Relaxed structures from a DFT study of Ag at the coincidence interface of Cu(111) with two sheets of 2H-MoS2

They can include metastable forms and reference structures, such as a clean host or a free molecule. Learned potentials proposed many of the starting structures, and made any amorphous part.

A periodic cell (Cu114Mo24S48), relaxed in r2SCAN+rVV10 with the first 31 atoms held:
186
Lattice="-10.0695 4.3602 0 1.2587 -10.9005 0 0 0 24.2559" pbc="T T T"
Cu -2.632 -4.004 0.628
Cu -3.869 -6.248 0.667
Cu -1.297 -6.196 0.668
Cu -5.198 -4.065 0.668
Cu -0.071 -3.953 0.667
Cu -3.957 -1.812 0.667
Cu -1.402 -1.752 0.668
Cu 1.121 -10.512 0.813
Cu -2.593 -8.385 0.753
Cu -0.075 -8.361 0.813
Cu -6.429 -6.229 0.761
Cu -7.684 -4.04 0.813
Cu -8.876 -1.82 0.761
Cu -6.446 -1.847 0.753
Cu -7.65 0.378 0.776
Cu -5.177 0.36 0.776
Cu -2.661 0.397 0.761
Cu -6.398 2.511 0.776
Cu -8.927 2.58 0.753
S -2.632 -4.004 22.599
S -2.005 -9.454 22.706
S -7.037 -7.277 22.706
S -3.888 -6.867 22.655
S -0.783 -6.52 22.654
S -8.926 -4.731 22.714
S -5.735 -4.347 22.654
S -7.665 -1.823 22.706
S -4.483 -1.485 22.655
S -1.378 -1.145 22.654
S -9.595 0.699 22.655
S -6.408 1.083 22.722
Cu -2.608 -6.899 2.737
Cu -3.884 -4.743 2.696
Cu -1.37 -4.721 2.695
Cu -5.151 -2.582 2.736
Cu -2.646 -2.554 2.696
Cu -0.141 -2.537 2.736
Cu -1.364 -9.084 2.811
Cu -7.681 -6.906 2.81
Cu -5.136 -6.909 2.766
Cu -0.103 -6.897 2.787
Cu -6.401 -4.752 2.787
Cu -7.666 -2.566 2.811
Cu -8.936 -0.362 2.765
Cu -6.413 -0.387 2.786
Cu -3.897 -0.385 2.765
Cu -1.396 -0.368 2.786
Cu -7.68 1.819 2.785
Cu -5.136 1.813 2.786
Cu -8.927 -4.732 2.853
Cu -3.881 -7.629 4.809
Cu -1.374 -7.627 4.828
Cu -5.134 -5.459 4.818
Cu -2.631 -5.45 4.795
Cu -0.129 -5.45 4.818
Cu -6.397 -3.293 4.828
Cu -3.884 -3.294 4.794
Cu -1.389 -3.287 4.794
Cu -7.675 -1.104 4.821
Cu -5.146 -1.121 4.809
Cu -2.64 -1.121 4.817
Cu -0.132 -1.11 4.826
Cu -8.946 1.08 4.808
Cu -6.411 1.077 4.807
Cu -3.89 1.072 4.821
Cu -7.667 3.263 4.821
Cu -0.123 -9.83 4.855
Cu -7.661 -5.465 4.855
Cu -8.93 -3.275 4.855
Cu -7.679 0.345 6.843
Cu -5.15 0.338 6.843
Cu -6.408 2.532 6.843
Cu 1.133 -10.564 6.885
Cu -2.632 -8.361 6.862
Cu -0.122 -8.365 6.886
Cu -6.399 -6.197 6.882
Cu -3.88 -6.183 6.889
Cu -1.383 -6.176 6.896
Cu -7.66 -4.018 6.886
Cu -5.135 -4.019 6.896
Cu -2.636 -4.015 6.912
Cu -0.136 -4.008 6.887
Cu -3.893 -1.854 6.888
Cu -8.935 -1.823 6.882
Cu -6.403 -1.846 6.863
Cu -1.391 -1.849 6.894
Cu -2.645 0.334 6.88
Cu -8.943 2.522 6.861
Cu -1.386 -9.104 8.902
Cu -7.671 -6.935 8.902
Cu -5.126 -6.936 8.92
Cu -0.12 -6.9 8.937
Cu -6.39 -4.76 8.938
Cu -8.93 -4.747 8.903
Cu -7.666 -2.561 8.903
Cu -8.937 -0.356 8.919
Cu -6.417 -0.389 8.863
Cu -3.919 -0.405 8.92
Cu -1.402 -0.398 8.935
Cu -7.674 1.799 8.861
Cu -5.151 1.793 8.863
Cu -2.622 -6.924 8.962
Cu -3.883 -4.756 9.004
Cu -1.376 -4.729 9.003
Cu -5.161 -2.579 8.963
Cu -2.653 -2.57 9.003
Cu -0.13 -2.553 8.96
Cu -6.416 1.067 10.842
Cu -0.129 -9.818 10.909
Cu -7.682 -5.49 10.91
Cu -8.914 -3.295 10.911
Cu -7.674 -1.09 10.894
Cu -3.919 1.056 10.894
Cu -7.654 3.233 10.893
Cu -3.863 -7.721 10.969
Cu -1.327 -7.681 10.977
Cu -5.161 -5.546 11.019
Cu -0.057 -5.442 11.018
Cu -6.464 -3.327 10.979
Cu -5.232 -1.109 10.97
Cu -2.698 -1.072 11.018
Cu -0.125 -1.054 10.976
Cu -8.892 1.13 10.967
Cu -2.598 -5.508 11.058
Cu -3.947 -3.309 11.058
Cu -1.369 -3.241 11.058
S -0.558 -8.359 13.247
S -7.433 -3.639 13.247
S -9.978 4.316 13.246
S -3.681 -8.707 13.252
S -5.547 -6.156 13.285
S -2.438 -5.798 13.334
S -4.276 -3.292 13.335
S -1.187 -2.953 13.334
S -9.391 -1.107 13.284
S -6.173 -0.761 13.252
S -3.032 -0.421 13.284
S -8.115 1.784 13.251
Mo -2.002 -9.469 14.84
Mo -7.036 -7.281 14.839
Mo -8.926 -4.741 14.83
Mo -7.672 -1.833 14.84
Mo -6.409 1.072 14.823
Mo -3.894 -6.913 14.877
Mo -0.755 -6.563 14.88
Mo -5.779 -4.367 14.881
Mo -2.633 -4.014 14.931
Mo -4.514 -1.473 14.878
Mo -1.366 -1.113 14.88
Mo -9.562 0.704 14.877
S -3.685 -8.755 16.398
S -0.53 -8.397 16.402
S -8.699 -6.542 16.401
S -5.584 -6.196 16.423
S -7.48 -3.643 16.403
S -9.338 -1.118 16.422
S -6.213 -0.732 16.399
S -3.047 -0.368 16.423
S -8.071 1.806 16.398
S -2.425 -5.853 16.461
S -4.33 -3.274 16.462
S -1.144 -2.914 16.461
S -3.912 -6.93 19.52
S -0.73 -6.567 19.522
S -5.801 -4.372 19.523
S -2.632 -4.006 19.473
S -4.525 -1.435 19.52
S -1.365 -1.078 19.522
S -9.529 0.709 19.52
S -2.007 -9.442 19.55
S -7.048 -7.286 19.551
S -8.926 -4.732 19.564
S -7.653 -1.829 19.55
S -6.408 1.081 19.557
Mo -2.429 -5.818 21.043
Mo -4.303 -3.274 21.042
Mo -1.164 -2.924 21.042
Mo -3.687 -8.724 21.108
Mo -0.539 -8.363 21.114
Mo -8.715 -6.554 21.114
Mo -5.573 -6.183 21.087
Mo -7.452 -3.639 21.114
Mo -9.345 -1.103 21.086
Mo -6.191 -0.732 21.108
Mo -3.048 -0.369 21.086
Mo -8.087 1.801 21.108

A slab (AgCu113Mo24S48), relaxed in r2SCAN+rVV10 with the first 31 atoms held:
186
Lattice="-10.0695 4.3602 0 1.2587 -10.9005 0 0 0 34.94" pbc="T T F"
S -2.632 -4.004 15.807
S -2.005 -9.453 15.914
S -7.037 -7.276 15.914
S -3.888 -6.866 15.863
S -0.783 -6.52 15.862
S -8.925 -4.73 15.922
S -5.735 -4.347 15.862
S -7.665 -1.822 15.914
S -4.483 -1.485 15.863
S -1.377 -1.145 15.862
S -9.595 0.7 15.863
S -6.408 1.083 15.93
Cu -3.868 -6.247 18.131
Cu -1.297 -6.195 18.132
Cu -5.197 -4.064 18.132
Cu -2.632 -4.004 18.092
Cu -0.071 -3.953 18.131
Cu -3.956 -1.811 18.131
Cu -1.401 -1.752 18.132
Cu -2.593 -8.385 18.217
Cu -6.429 -6.229 18.224
Cu -8.876 -1.819 18.224
Cu -6.445 -1.847 18.217
Cu -7.65 0.378 18.24
Cu -5.176 0.36 18.24
Cu -2.66 0.397 18.224
Cu -6.398 2.511 18.24
Cu -8.927 2.581 18.217
Cu 1.121 -10.511 18.276
Cu -0.075 -8.361 18.276
Cu -7.684 -4.04 18.276
S -3.681 -8.724 6.509
S -0.535 -8.361 6.509
S -8.716 -6.545 6.509
S -5.569 -6.181 6.509
S -2.423 -5.818 6.51
S -7.457 -3.638 6.509
S -4.31 -3.274 6.51
S -1.164 -2.911 6.51
S -9.346 -1.094 6.509
S -6.198 -0.731 6.509
S -3.052 -0.368 6.509
S -8.087 1.812 6.509
Mo -2.003 -9.451 8.066
Mo -7.038 -7.271 8.066
Mo -3.891 -6.908 8.066
Mo -0.744 -6.545 8.066
Mo -8.926 -4.728 8.066
Mo -5.779 -4.364 8.066
Mo -2.632 -4.001 8.067
Mo -7.667 -1.821 8.066
Mo -4.521 -1.457 8.066
Mo -1.373 -1.094 8.066
Mo -9.555 0.722 8.066
Mo -6.408 1.086 8.066
S -3.681 -8.725 9.624
S -0.534 -8.362 9.624
S -8.715 -6.544 9.624
S -5.57 -6.181 9.624
S -2.422 -5.819 9.625
S -7.458 -3.638 9.624
S -4.311 -3.274 9.625
S -1.163 -2.91 9.625
S -9.345 -1.095 9.624
S -6.199 -0.731 9.624
S -3.052 -0.367 9.624
S -8.086 1.813 9.624
S -3.911 -6.928 12.729
S -0.73 -6.565 12.731
S -5.8 -4.371 12.731
S -2.632 -4.004 12.682
S -4.525 -1.434 12.729
S -1.365 -1.077 12.731
S -9.53 0.71 12.729
S -2.006 -9.441 12.759
S -7.047 -7.284 12.759
S -8.925 -4.731 12.772
S -7.653 -1.828 12.759
S -6.408 1.083 12.766
Mo -3.686 -8.723 14.316
Mo -0.538 -8.362 14.322
Mo -8.715 -6.553 14.322
Mo -5.572 -6.181 14.295
Mo -2.429 -5.817 14.251
Mo -7.452 -3.638 14.322
Mo -4.302 -3.274 14.251
Mo -1.164 -2.923 14.251
Mo -9.345 -1.102 14.295
Mo -6.191 -0.731 14.316
Mo -3.047 -0.369 14.295
Mo -8.087 1.802 14.316
Cu -5.133 -6.91 20.229
Cu -2.608 -6.903 20.197
Cu -0.106 -6.899 20.25
Cu -6.403 -4.748 20.249
Cu -3.885 -4.742 20.152
Cu -1.371 -4.72 20.152
Cu -5.156 -2.578 20.197
Cu -2.646 -2.552 20.152
Cu -0.137 -2.533 20.197
Cu -8.938 -0.357 20.228
Cu -3.898 -0.387 20.229
Cu -1.364 -9.09 20.277
Cu -7.676 -6.903 20.276
Cu -8.928 -4.732 20.32
Cu -7.672 -2.562 20.276
Cu -6.416 -0.384 20.252
Cu -1.392 -0.368 20.251
Cu -7.676 1.822 20.251
Cu -5.136 1.809 20.252
Cu -2.631 -5.455 22.237
Cu -3.89 -3.289 22.237
Cu -1.385 -3.28 22.238
Cu -0.122 -9.833 22.326
Cu -3.879 -7.64 22.275
Cu -1.377 -7.64 22.292
Cu -7.661 -5.46 22.322
Cu -5.136 -5.458 22.269
Cu -0.131 -5.449 22.269
Cu -8.939 -3.275 22.322
Cu -6.41 -3.284 22.289
Cu -7.683 -1.095 22.29
Cu -5.156 -1.116 22.274
Cu -2.64 -1.118 22.273
Cu -0.12 -1.103 22.292
Cu -8.938 1.089 22.273
Cu -6.41 1.077 22.284
Cu -3.892 1.062 22.295
Cu -7.657 3.265 22.29
Cu -2.633 -8.385 24.342
Cu -6.401 -6.193 24.343
Cu -3.888 -6.195 24.321
Cu -1.382 -6.193 24.328
Cu -5.15 -4.012 24.324
Cu -2.636 -4.016 24.308
Cu -0.125 -4.009 24.322
Cu -8.941 -1.827 24.345
Cu -6.42 -1.833 24.334
Cu -3.898 -1.843 24.324
Cu -1.378 -1.838 24.333
Cu -5.156 0.336 24.335
Cu -7.676 0.351 24.334
Cu -8.925 2.53 24.337
Cu -6.405 2.525 24.333
Cu 1.142 -10.558 24.367
Cu -0.124 -8.381 24.368
Cu -7.675 -4.012 24.357
Cu -2.638 0.332 24.359
Cu -1.383 -9.111 26.415
Cu -7.669 -6.924 26.395
Cu -5.152 -6.926 26.379
Cu -2.641 -6.926 26.374
Cu -0.124 -6.926 26.392
Cu -8.93 -4.744 26.419
Cu -6.408 -4.741 26.382
Cu -3.895 -4.745 26.364
Cu -1.38 -4.746 26.368
Cu -7.673 -2.558 26.386
Cu -5.158 -2.563 26.375
Cu -2.64 -2.571 26.368
Cu -0.12 -2.568 26.375
Cu -8.934 -0.382 26.38
Cu -6.417 -0.382 26.381
Cu -3.9 -0.39 26.39
Cu -1.379 -0.391 26.411
Cu -7.674 1.798 26.381
Cu -5.16 1.793 26.381
Cu -3.905 -7.647 28.42
Cu -1.414 -7.596 28.429
Cu -7.61 -5.473 28.433
Cu -5.14 -5.473 28.417
Cu -2.647 -5.457 28.412
Cu -0.125 -5.456 28.421
Cu -6.409 -3.287 28.422
Cu -3.91 -3.304 28.412
Cu -1.385 -3.3 28.412
Cu -8.905 -3.235 28.434
Cu -2.677 -1.168 28.424
Cu -0.09 -1.166 28.429
Cu -7.67 -1.097 28.425
Cu -5.172 -1.118 28.424
Cu -8.929 1.058 28.422
Cu -6.432 1.071 28.424
Cu -3.965 1.065 28.43
Cu -7.662 3.243 28.426
Ag -0.124 -9.834 28.73

A slab (AgCu114Mo24S48), relaxed in r2SCAN+rVV10 with the first 31 atoms held:
187
Lattice="-10.0695 4.3602 0 1.2587 -10.9005 0 0 0 34.94" pbc="T T F"
S -2.632 -4.004 15.807
S -2.005 -9.453 15.914
S -7.037 -7.276 15.914
S -3.888 -6.866 15.863
S -0.783 -6.52 15.862
S -8.925 -4.73 15.922
S -5.735 -4.347 15.862
S -7.665 -1.822 15.914
S -4.483 -1.485 15.863
S -1.377 -1.145 15.862
S -9.595 0.7 15.863
S -6.408 1.083 15.93
Cu -3.868 -6.247 18.131
Cu -1.297 -6.195 18.132
Cu -5.197 -4.064 18.132
Cu -2.632 -4.004 18.092
Cu -0.071 -3.953 18.131
Cu -3.956 -1.811 18.131
Cu -1.401 -1.752 18.132
Cu -2.593 -8.385 18.217
Cu -6.429 -6.229 18.224
Cu -8.876 -1.819 18.224
Cu -6.445 -1.847 18.217
Cu -7.65 0.378 18.24
Cu -5.176 0.36 18.24
Cu -2.66 0.397 18.224
Cu -6.398 2.511 18.24
Cu -8.927 2.581 18.217
Cu 1.121 -10.511 18.276
Cu -0.075 -8.361 18.276
Cu -7.684 -4.04 18.276
S -3.68 -8.723 6.511
S -0.534 -8.36 6.511
S -8.715 -6.543 6.511
S -5.568 -6.18 6.512
S -2.422 -5.816 6.513
S -7.456 -3.636 6.511
S -4.31 -3.273 6.513
S -1.163 -2.91 6.513
S -9.345 -1.093 6.512
S -6.198 -0.73 6.511
S -3.051 -0.366 6.512
S -8.086 1.814 6.511
Mo -2.002 -9.45 8.069
Mo -7.037 -7.27 8.068
Mo -3.891 -6.907 8.069
Mo -0.743 -6.544 8.069
Mo -8.925 -4.726 8.068
Mo -5.779 -4.363 8.069
Mo -2.631 -4 8.07
Mo -7.666 -1.82 8.069
Mo -4.52 -1.456 8.069
Mo -1.373 -1.093 8.069
Mo -9.554 0.724 8.069
Mo -6.408 1.087 8.068
S -3.681 -8.724 9.627
S -0.533 -8.361 9.627
S -8.715 -6.543 9.627
S -5.569 -6.18 9.627
S -2.422 -5.818 9.627
S -7.457 -3.636 9.627
S -4.311 -3.273 9.627
S -1.162 -2.909 9.627
S -9.344 -1.093 9.627
S -6.198 -0.729 9.627
S -3.051 -0.366 9.627
S -8.085 1.814 9.627
S -3.911 -6.929 12.729
S -0.731 -6.565 12.731
S -5.8 -4.37 12.731
S -2.632 -4.004 12.682
S -4.525 -1.435 12.729
S -1.365 -1.077 12.731
S -9.529 0.71 12.729
S -2.006 -9.441 12.759
S -7.047 -7.285 12.759
S -8.926 -4.731 12.773
S -7.653 -1.827 12.759
S -6.408 1.083 12.766
Mo -3.686 -8.723 14.316
Mo -0.539 -8.362 14.322
Mo -8.715 -6.553 14.322
Mo -5.572 -6.181 14.295
Mo -2.429 -5.816 14.251
Mo -7.452 -3.638 14.322
Mo -4.302 -3.274 14.251
Mo -1.163 -2.923 14.251
Mo -9.345 -1.102 14.294
Mo -6.191 -0.732 14.316
Mo -3.047 -0.368 14.295
Mo -8.088 1.802 14.317
Cu -5.135 -6.909 20.23
Cu -2.608 -6.902 20.198
Cu -0.104 -6.898 20.25
Cu -3.885 -4.744 20.154
Cu -1.37 -4.721 20.158
Cu -5.154 -2.58 20.195
Cu -2.645 -2.555 20.153
Cu -0.138 -2.534 20.198
Cu -8.938 -0.358 20.23
Cu -6.416 -0.385 20.249
Cu -3.898 -0.387 20.225
Cu -1.391 -0.369 20.249
Cu -5.136 1.811 20.249
Cu -1.363 -9.088 20.273
Cu -7.677 -6.903 20.278
Cu -8.925 -4.731 20.32
Cu -6.402 -4.749 20.252
Cu -7.67 -2.562 20.276
Cu -7.678 1.822 20.251
Cu -2.632 -5.457 22.246
Cu -3.89 -3.293 22.239
Cu -1.384 -3.283 22.245
Cu -0.12 -9.832 22.317
Cu -3.881 -7.639 22.273
Cu -1.376 -7.638 22.288
Cu -7.66 -5.46 22.326
Cu -5.136 -5.46 22.278
Cu -0.129 -5.451 22.277
Cu -8.935 -3.273 22.324
Cu -6.406 -3.285 22.288
Cu -7.682 -1.096 22.289
Cu -5.155 -1.118 22.268
Cu -2.64 -1.121 22.267
Cu -0.122 -1.106 22.294
Cu -8.94 1.087 22.275
Cu -6.413 1.078 22.278
Cu -3.893 1.064 22.284
Cu -7.66 3.264 22.291
Cu -2.634 -8.383 24.331
Cu -3.888 -6.2 24.334
Cu -1.383 -6.195 24.337
Cu -5.149 -4.014 24.334
Cu -2.638 -4.016 24.322
Cu -0.123 -4.01 24.334
Cu -6.418 -1.836 24.331
Cu -3.898 -1.847 24.319
Cu -1.382 -1.841 24.337
Cu -5.157 0.337 24.318
Cu -2.639 0.332 24.337
Cu -7.677 0.351 24.33
Cu -8.926 2.527 24.343
Cu -6.407 2.524 24.33
Cu 1.141 -10.559 24.36
Cu -0.124 -8.379 24.357
Cu -6.4 -6.197 24.352
Cu -7.669 -4.009 24.361
Cu -8.935 -1.825 24.353
Cu -1.383 -9.114 26.39
Cu -7.672 -6.925 26.394
Cu -5.147 -6.937 26.395
Cu -2.638 -6.939 26.39
Cu -0.121 -6.923 26.391
Cu -3.894 -4.751 26.378
Cu -8.93 -4.743 26.399
Cu -6.409 -4.748 26.392
Cu -1.38 -4.745 26.381
Cu -7.67 -2.556 26.401
Cu -5.159 -2.565 26.38
Cu -2.646 -2.563 26.385
Cu -0.123 -2.562 26.385
Cu -8.927 -0.378 26.396
Cu -6.416 -0.384 26.367
Cu -3.903 -0.391 26.366
Cu -1.389 -0.387 26.397
Cu -7.669 1.795 26.386
Cu -5.154 1.786 26.367
Cu -0.116 -9.83 28.432
Cu -3.896 -7.664 28.444
Cu -1.374 -7.648 28.428
Cu -7.674 -5.472 28.431
Cu -5.153 -5.479 28.425
Cu -2.639 -5.478 28.42
Cu -0.122 -5.467 28.425
Cu -8.931 -3.286 28.433
Cu -6.417 -3.301 28.429
Cu -3.899 -3.305 28.419
Cu -1.387 -3.291 28.42
Cu -7.669 -1.104 28.449
Cu -5.16 -1.143 28.404
Cu -2.652 -1.111 28.442
Cu -0.129 -1.111 28.429
Cu -8.945 1.075 28.427
Cu -6.441 1.082 28.407
Cu -3.877 1.077 28.41
Cu -7.681 3.254 28.429
Ag -5.166 0.33 30.471

A slab (AgCu114Mo24S48), relaxed in r2SCAN+rVV10 with the first 31 atoms held:
187
Lattice="-10.0695 4.3602 0 1.2587 -10.9005 0 0 0 34.94" pbc="T T F"
S -2.632 -4.004 15.807
S -2.005 -9.453 15.914
S -7.037 -7.276 15.914
S -3.888 -6.866 15.863
S -0.783 -6.52 15.862
S -8.925 -4.73 15.922
S -5.735 -4.347 15.862
S -7.665 -1.822 15.914
S -4.483 -1.485 15.863
S -1.377 -1.145 15.862
S -9.595 0.7 15.863
S -6.408 1.083 15.93
Cu -3.868 -6.247 18.131
Cu -1.297 -6.195 18.132
Cu -5.197 -4.064 18.132
Cu -2.632 -4.004 18.092
Cu -0.071 -3.953 18.131
Cu -3.956 -1.811 18.131
Cu -1.401 -1.752 18.132
Cu -2.593 -8.385 18.217
Cu -6.429 -6.229 18.224
Cu -8.876 -1.819 18.224
Cu -6.445 -1.847 18.217
Cu -7.65 0.378 18.24
Cu -5.176 0.36 18.24
Cu -2.66 0.397 18.224
Cu -6.398 2.511 18.24
Cu -8.927 2.581 18.217
Cu 1.121 -10.511 18.276
Cu -0.075 -8.361 18.276
Cu -7.684 -4.04 18.276
S -3.681 -8.727 6.51
S -0.534 -8.363 6.51
S -8.716 -6.547 6.51
S -5.569 -6.183 6.51
S -2.422 -5.82 6.511
S -7.457 -3.64 6.51
S -4.31 -3.277 6.511
S -1.163 -2.914 6.511
S -9.345 -1.097 6.51
S -6.198 -0.733 6.51
S -3.051 -0.37 6.51
S -8.086 1.81 6.51
Mo -2.002 -9.454 8.067
Mo -7.037 -7.273 8.067
Mo -3.891 -6.91 8.067
Mo -0.744 -6.547 8.067
Mo -8.925 -4.73 8.066
Mo -5.779 -4.367 8.067
Mo -2.632 -4.003 8.068
Mo -7.667 -1.823 8.067
Mo -4.52 -1.46 8.067
Mo -1.373 -1.096 8.067
Mo -9.554 0.72 8.067
Mo -6.408 1.084 8.066
S -3.681 -8.728 9.625
S -0.534 -8.364 9.625
S -8.715 -6.546 9.625
S -5.569 -6.184 9.625
S -2.422 -5.821 9.625
S -7.458 -3.64 9.625
S -4.311 -3.276 9.625
S -1.163 -2.913 9.625
S -9.344 -1.097 9.625
S -6.199 -0.733 9.625
S -3.051 -0.369 9.625
S -8.085 1.811 9.625
S -3.911 -6.928 12.729
S -0.731 -6.565 12.73
S -5.8 -4.37 12.731
S -2.632 -4.005 12.682
S -4.525 -1.434 12.729
S -1.365 -1.077 12.731
S -9.53 0.711 12.728
S -2.006 -9.442 12.759
S -7.048 -7.284 12.759
S -8.925 -4.731 12.772
S -7.653 -1.828 12.759
S -6.408 1.083 12.766
Mo -3.686 -8.723 14.316
Mo -0.539 -8.362 14.321
Mo -8.715 -6.553 14.323
Mo -5.573 -6.181 14.294
Mo -2.429 -5.817 14.251
Mo -7.452 -3.638 14.322
Mo -4.303 -3.273 14.251
Mo -1.163 -2.923 14.251
Mo -9.346 -1.102 14.294
Mo -6.191 -0.732 14.317
Mo -3.047 -0.369 14.295
Mo -8.088 1.802 14.316
Cu -2.646 -2.554 20.149
Cu -5.134 -6.91 20.232
Cu -2.609 -6.905 20.197
Cu -3.885 -4.743 20.151
Cu -1.371 -4.722 20.151
Cu -5.156 -2.577 20.195
Cu -0.136 -2.534 20.195
Cu -8.938 -0.358 20.23
Cu -3.899 -0.386 20.227
Cu -1.391 -0.369 20.247
Cu -1.365 -9.09 20.277
Cu -7.674 -6.903 20.275
Cu -0.106 -6.9 20.251
Cu -8.926 -4.731 20.319
Cu -6.402 -4.747 20.25
Cu -7.672 -2.561 20.277
Cu -6.418 -0.383 20.253
Cu -7.676 1.822 20.255
Cu -5.137 1.81 20.255
Cu -2.632 -5.459 22.235
Cu -3.891 -3.29 22.233
Cu -1.384 -3.284 22.232
Cu -0.121 -9.836 22.318
Cu -3.88 -7.639 22.281
Cu -1.379 -7.64 22.294
Cu -7.659 -5.46 22.323
Cu -5.136 -5.459 22.273
Cu -0.132 -5.451 22.271
Cu -8.937 -3.275 22.323
Cu -6.407 -3.282 22.289
Cu -7.683 -1.095 22.296
Cu -5.158 -1.115 22.271
Cu -2.64 -1.12 22.264
Cu -0.118 -1.106 22.284
Cu -8.939 1.087 22.277
Cu -6.412 1.076 22.291
Cu -3.895 1.063 22.294
Cu -7.659 3.265 22.296
Cu -2.636 -8.384 24.346
Cu -3.887 -6.194 24.331
Cu -1.385 -6.193 24.333
Cu -5.149 -4.014 24.327
Cu -2.637 -4.02 24.3
Cu -0.126 -4.01 24.325
Cu -8.942 -1.826 24.349
Cu -6.418 -1.834 24.342
Cu -3.901 -1.844 24.312
Cu -1.375 -1.841 24.316
Cu -7.677 0.349 24.346
Cu -5.157 0.335 24.342
Cu -2.64 0.328 24.343
Cu -8.926 2.528 24.342
Cu -6.406 2.524 24.341
Cu 1.143 -10.562 24.357
Cu -0.124 -8.382 24.357
Cu -6.401 -6.193 24.353
Cu -7.669 -4.01 24.357
Cu -2.64 -2.568 26.343
Cu -1.381 -9.117 26.394
Cu -7.673 -6.929 26.402
Cu -5.15 -6.928 26.388
Cu -2.637 -6.924 26.393
Cu -0.126 -6.927 26.389
Cu -8.93 -4.748 26.396
Cu -6.409 -4.743 26.392
Cu -3.892 -4.744 26.374
Cu -1.386 -4.742 26.374
Cu -7.678 -2.561 26.392
Cu -5.155 -2.564 26.38
Cu -0.124 -2.562 26.38
Cu -8.939 -0.379 26.389
Cu -6.413 -0.388 26.398
Cu -3.9 -0.398 26.386
Cu -1.38 -0.396 26.388
Cu -7.67 1.796 26.39
Cu -5.154 1.79 26.39
Cu -0.122 -9.829 28.429
Cu -3.898 -7.651 28.428
Cu -1.384 -7.651 28.427
Cu -7.676 -5.475 28.432
Cu -5.16 -5.478 28.423
Cu -2.641 -5.465 28.442
Cu -0.122 -5.475 28.422
Cu -8.936 -3.292 28.428
Cu -6.425 -3.293 28.425
Cu -3.922 -3.305 28.399
Cu -1.362 -3.304 28.401
Cu -7.675 -1.111 28.43
Cu -5.155 -1.117 28.449
Cu -2.641 -1.094 28.411
Cu -0.127 -1.116 28.448
Cu -8.928 1.069 28.425
Cu -6.414 1.067 28.43
Cu -3.902 1.07 28.427
Cu -7.673 3.246 28.43
Ag -2.647 -2.588 30.475
